Computed values

Formula  Space group  Case  Theory  Remark  Result
SnB2TiO6  R-3  -0.8% biaxial strain in the (11-20) plane  r²SCAN  without LO-TO splitting  top optical phonon 1232 cm-1
ZnLaPt2Al2  P-3m1  -  r2SCAN+SOC  -  volume 19.0 Å³/atom
Sc2IrCo  Fm-3m  -  LAK  -  calculated band gap 0.00 eV
D03 Cu3Al  -  under uniaxial strain of -1% in the [001] direction  LDA  doubtful: the k-mesh, or the interpolation on it, may be too coarse  energy relative to the unstrained cell 0.259 meV/atom; uniaxial stress, positive in tension -0.366 GPa
XeCl2  I4/mmm  -  SevenNet-0+D3(BJ) (machine-learned potential)  doubtful: it relaxed to a cell whose proportions differ from the given one's by over 8%  energy of formation 0.02 eV/atom
YGaSi2  P4/mmm  -  MACE-MPA-0 (machine-learned potential)  -  elastic constant C44 42.85 GPa; Poisson's ratio (Hill average) 0.335; longitudinal speed of sound in a polycrystal 5.154 km/s; transverse speed of sound in a polycrystal 2.565 km/s; elastic Debye temperature 324.1 K
TiIrAs  P-62m  -  LDA (VWN)  -  density of states within about 0.2 eV of the Fermi level 0.836 states/eV per atom
MgTiO3  Cmcm  at the lattice parameters of MgSiO3  r²SCAN  -  lowest optical phonon at the zone centre (negative if imaginary) 59.25 cm⁻¹
Cu2SnCl6  R3  -  r2SCAN+D3(BJ)  -  hole mass (harmonic mean over directions) 3.612 m_e
Ti4SnPN2  P-6m2  -  r²SCAN  -  resistivity from phonons at 300 K (in the basal plane) 24.35 μΩ cm; resistivity from phonons at 300 K (along c) 85.88 μΩ cm; electron-phonon coupling constant λ 0.421; electrons' mean free path at 300 K 5.052 nm
MoSi2-type Au2Al  -  -  HSE  without LO-TO splitting  top optical phonon 193 cm-1
MnCo2AuN  P4/mmm  -  optPBE-vdW  -  density of states within about 0.2 eV of the Fermi level 0.781 states/eV per atom; spin polarisation near the Fermi level -46.02 %; largest spin moment on one atom 3.247 μB
BaAl2O4  P6322  under uniaxial strain of -1.5% in the [0001] direction  GGA-PBEsol  -  energy relative to the unstrained cell 2.143 meV/atom; uniaxial stress, positive in tension -2.933 GPa
Cu2CdO4  I41/amd  -  GGA-PBEsol  -  energy of formation -0.66 eV/atom
NaLi2Sb  R3m  -  HSE  -  energy of formation -0.60 eV/atom
GaAl3P3Sb  Cm  at 2 gigapascals  PET-OMat-S (machine-learned potential)  without LO-TO splitting  top optical phonon 425 cm-1
β-NbH  -  -  r²SCAN  -  transverse speed of sound in a polycrystal 3.052 km/s; elastic Debye temperature 467.6 K
Y3AsS2  P-3m1  -  GGA-PBEsol  -  bulk modulus 95 GPa
SrFeCoSi2  I-4m2  -  PET-OMat-S (machine-learned potential)  -  lowest optical phonon at the zone centre (negative if imaginary) 146.4 cm⁻¹
TiNbTaN3  Cm  -  PET-OMAD-S (machine-learned potential)  -  volume 10.3 Å³/atom
B3PAsSb  Cm  -  GGA-PBEsol  without LO-TO splitting  top optical phonon 762 cm-1
InAl3SbAs3  P3m1  -1.5% biaxial strain in the (10-10) plane  r²SCAN  -  energy relative to the unstrained cell 4.981 meV/atom; mean in-plane stress, positive in tension -2.090 GPa
TiTa3Nb2C3  P3m1  -  MS2  doubtful: it includes the strain energy of another functional's geometry  energy of formation -0.58 eV/atom
Zr2TiNb6  Fmmm  -  PET-MAD-S 1.6 (machine-learned potential)  without LO-TO splitting  top optical phonon 175 cm-1
Mg2LaNbO6  R3  -  HSE06+BSE  doubtful  binding energy of the lowest direct exciton 0.995 eV; energy of the lowest bright exciton 4.277 eV; refractive index at 589 nm with excitons 2.157
LuAgSSe  R-3m  -  MACE-MPA-0 (machine-learned potential)  -  shear modulus (Hill average) 12.02 GPa; Young's modulus (Hill average) 33.90 GPa; elastic constant C11 76.63 GPa; elastic constant C12 63.29 GPa; elastic constant C13 46.90 GPa; elastic constant C33 95.04 GPa
cubic MnZrF6  Fm-3m  -1% biaxial strain in the (001) plane  r²SCAN  -  largest spin moment on one atom 4.414 μB; energy relative to the unstrained cell 2.232 meV/atom; mean in-plane stress, positive in tension -2.115 GPa
Ca4Sn6AlZn  P1  -  optB88-vdW  -  volume 27.1 Å³/atom
Au2CaSiS4  Pmn21  -  PET-MAD-S 1.6 (machine-learned potential)  -  bulk modulus 28 GPa
Li3TaSe2Te2  Cmm2  under uniaxial strain of +1.5% in the [010] direction  GGA-PBEsol  -  calculated band gap 1.96 eV
HgZnSSe  P63mc  -  GGA-PBEsol  -  lowest optical phonon at the zone centre (negative if imaginary) 23.44 cm⁻¹
VCrB4  Pmmm  -  PBEsol+DMFT  -  largest lasting moment of a d shell in the paramagnet 0.877 μB; largest instantaneous moment of a d shell 2.076 μB; mass enhancement of the quasiparticles 1.960